First-principles data

When a neutral strontium vacancy defect (next to 6 Ba and 6 Sr) in intermetallic Ba2Sr7 (space group #162) (cell size N_atoms = 27) is calculated with PBEsol (remark: doubtful: the moment doesn't fit the electron count, so bands are partly filled on this k-mesh), the net spin magnetization integrated over the cell is 5.151 μB and the highest spin magnetic moment among all atomic sites is 0.184 μB. We ran HSE06 on intermetallic Ni3AgCu4 (space group #25) and found that its mean density of states in a window of roughly ±0.4 eV centred on EF is 0.278 states/eV per atom, its DOS spin polarization near EF is -17.34 % and its highest spin magnetic moment among all atomic sites is 1.013 μB. We ran BLYP on a film, in (110) orientation, of intermetallic La2AgCu (~8 Å thick, outermost Ag replaced by Au) (remark: doubtful) and found that its mean density of states in a window of roughly ±0.2 eV centred on EF is 1.126 states/eV per atom. When Co2NiPd2Pt5Cu6 (space group #1) is calculated with PBEsol, the computed electronic band gap is 0.00 eV. We ran MACE-MPA-0 (machine-learned potential) on the (11-20) face of NaBeP (sodium beryllium phosphide) (space group #187) (9.1 Å slab) and found that its specific surface energy is 1.03 J m⁻². We ran PBEsol on a neutral O vacancy (site 3 of 5) in BaUSi2O8 (space group Cmcm) (24-atom cell, from the pure elements) and found that its formation enthalpy is 3.91 eV. When intermetallic TiMo (space group #59) is calculated with HISS, the computed electronic band gap is 0.00 eV. We ran BEEF-vdW on the (101) face of Y2ScTe2 (yttrium scandium telluride) (space group #127) (12.4 Å slab) and found that its mean density of states in a window of roughly ±0.2 eV centred on EF is 1.091 states/eV per atom. When ordered Na0.75Li0.25H3Si2O6 (space group #1) is calculated with r2SCAN, the formation enthalpy is -2.18 eV per atom. When the intermetallic WPd4(10-11) surface (space group #166) (9.5 Å slab) is calculated with PBEsol, the specific surface energy is 2.17 J m⁻². We ran PBEsol on a neutral zirconium vacancy defect in Zr3NO (space group #148) (supercell size: 30 atoms, reference: pure elements) and found that its formation enthalpy is 3.38 eV. We ran PBEsol on an aluminum dopant on a tin site (9-fold site) in intermetallic Ba3In2Sn3 (space group #11) (1 in every 12 substituted) and found that its ΔE_sub is 1.12 eV. We ran LDA on the (100) face of TiVAs (titanium vanadium arsenide) (space group #129) (8.9 Å slab) (remark: doubtful: it includes the strain energy of another functional's geometry) and found that its specific surface energy is 2.40 J m⁻². When TiNb2Ge6 (space group C222) is calculated with PBEsol, the mean density of states in a window of roughly ±0.2 eV centred on EF is 0.292 states/eV per atom, the shear modulus (VRH average) is 115.4 GPa, the modulus of elasticity (Hill average) is 275.3 GPa, the Hill-averaged Poisson ratio is 0.193, the longitudinal sound speed in the polycrystalline material is 6.214 km/s and the isotropic aggregate VS is 3.832 km/s. We ran r2SCAN on a cobalt dopant on an iron site in Fe2TlS2 (iron thallium sulfide) (space group #139) (1 in every 10 substituted) and found that its lattice constant a is 3.646 Å, its c lattice constant is 13.09 Å, its average bond length at the dopant site (4 nearest neighbors) is 2.188 Å and its atomic volume change ΔΩ/Ω0 is -0.071 %. When the AgGaOS(110) surface (space group #14) (9.2 Å slab) is calculated with revTPSS, the electron affinity (EA) is 4.15 eV.